DFT results

With r2SCAN meta-GGA, we obtain for a freestanding 0.67 nm thick membrane with (110) surface orientation, made of W in Im-3m (3 layers of atoms, upper face decorated with ordered chlorine adatoms at an areal density of 7 nm⁻²) a DOS at EF per conductor atom of 0.788 states/(eV atom).
Calculations on a freestanding 1.02 nm thick membrane with (100) surface orientation, made of RuSi in Pm-3m (7-layer slab, Si-terminated on both sides) with PBEsol + non-self-consistent spin-orbit coupling on rescaled r2SCAN geometries (remark: functionals differ widely on its moments) yield a DOS at EF of 0.645 states/(eV atom).
With PBEsol + non-self-consistent spin-orbit coupling on rescaled r2SCAN geometries, we obtain for a free-standing 1.17 nm thick (001) film of MoSi2 in I4/mmm (9 atomic layers, both faces Si-terminated and cut 1.29 Å above the next Mo layer) a DOS at EF of 0.198 states/(eV atom).
Calculations on randomly distributed Ti_Hf substitutional defects in HfN in Fm-3m (c = 2.9/100 per lattice site, or 6% relative to Hf sites only) with r2SCAN on PBEsol geometries yield a DOS at EF of 0.29 states/(eV atom).
Calculations on a suspended 1 nm diameter [100]-oriented nanowire of CuAl2 in I4/mcm (33 atoms per unit cell, composition Al22Cu11) with r2SCAN meta-GGA (remark: partly reconstructed from the ideal cut) yield a DOS at EF of 0.275 states/(eV atom).
With PBEsol + non-self-consistent spin-orbit coupling on rescaled r2SCAN geometries, we obtain for a free-standing 1.06 nm thick (110) film of IrAl in Pm-3m (5 atomic layers) a DOS at EF of 0.363 states/(eV atom).
Calculations on a free-standing 2.99 nm thick (100) film of Nb in Im-3m (18 atomic layers) with PBEsol + non-self-consistent spin-orbit coupling on rescaled r2SCAN geometries yield a DOS at EF of 1.30 states/(eV atom).
With LDA on PBEsol geometries, we obtain for site-exchange disorder in Al3Zr in Pm-3m (degree of long-range order η = 0.74, 1 for perfect order, 0 for a random alloy) a DOS at EF of 0.44 states/(eV atom) and an energy per atom relative to the perfect crystal of 0.123 eV atom⁻¹.
Calculations on randomly distributed Al_Ti substitutional defects in Ti3Al in P6_3/mmc (c = 6.2/100 per lattice site, or 8% relative to Ti sites only) with DFT (PBEsol) yield a DOS at EF of 0.73 states/(eV atom).
With r2SCAN meta-GGA, we obtain for a suspended 0.42 nm diameter [100]-oriented nanowire of NiSi in Pnma (6 atoms per unit cell, composition Ni3Si3) (remark: partly reconstructed from the ideal cut) an electronic DOS per atom at the Fermi energy (smearing applied, Fermi energy in the bandgap) of 0.0325 states/(eV atom).
With DFT (PBEsol), we obtain for randomly placed N vacancies in TiN in Fm-3m (12.0 per 100 lattice sites, or 24% of the N sites) a DOS at EF of 0.49 states/(eV atom).
With RPBE on rescaled r2SCAN geometries, we obtain for a free-standing 0.59 nm thick (001) film of NbAs in I41md (4 atomic layers, unlike faces with the top one Nb-terminated, with 8.3 Cl atoms/nm² adsorbed in an ordered layer on the top face) a DOS at EF per conductor atom of 0.693 states/(eV atom).
With PBEsol on rescaled r2SCAN geometries, we obtain for a freestanding 1.71 nm thick membrane with (100) surface orientation, made of Rh in Fm-3m (9 monolayers) a DOS at EF of 1.33 states/(eV atom).
With RPBE on rescaled r2SCAN geometries, we obtain for a freestanding 0.67 nm thick membrane with (110) surface orientation, made of Mo in Im-3m (3 layers of atoms, upper face decorated with ordered chlorine adatoms at an areal density of 7.1 nm⁻²) a DOS at EF per conductor atom of 1.04 states/(eV atom).
With DFT (PBEsol), we obtain for randomly distributed Cl_C substitutional defects in TiC in Fm-3m (c = 2.9/100 per lattice site, or 6% relative to C sites only) a DOS at EF of 0.20 states/(eV atom).
Calculations on vacancies created by randomly removing Si atoms in PtSi in Pnma (c = 3.0/100 per lattice site, or 6% relative to Si sites only) with r2SCAN on PBEsol geometries (remark: the perfect host distorts too) yield a DOS at EF of 0.22 states/(eV atom).